According to HSE06 ΔSCF on r2SCAN geometries, an In atom (with a share of the trapped electrons; neighbours O at 2.16, 2.18 and 2.32 Å; H at 2.12 Å; nearest metal Zn at 2.63 Å; 1.94 Å from the defect) at an O vacancy holding one H (charge -1; as H on metal; the missing O was bonded to 2 In and 1 Zn; nearest metals In at 1.9 Å, Zn at 2.2 Å, In at 2.2 Å, Ga at 3.3 Å and Ga at 3.6 Å) in amorphous-phase InGaZnO$_{4}$ (remark: not checked against measurements; a learned potential made the glass; it may ionize in a larger cell; metals trap two of the electrons, and in HSE06 such forms are almost never as stable as charge +1; includes a lasting rearrangement of the glass; without the cell's charged background, about 0.2 eV higher per unit of positive charge) has an In 3d binding energy relative to the average for indium in the defect-free film of -0.50 eV.